DFT results

Al3B5N4P4 (No. 8) by optB88-vdW => volume 12.1 Å³ per atom
Pd2Co3 (No. 166), biaxial ε∥ = -0.8%, (001) plane by PET-OMat-S (machine-learned potential) => energy relative to the unstrained structure 1.979 meV atom⁻¹, direction-averaged in-plane stress σip (positive for tension) -3.126 GPa
LaPb2TaO6 (C2/m), -2.4% biaxial strain in the (001) plane by PBE (remark: doubtful) => directionally averaged hole effective mass (harmonic mean) 0.897 m0
MoSSe, 2D slab, +3% equibiaxial in-plane strain by LDA => calculated bandgap energy 0.94 eV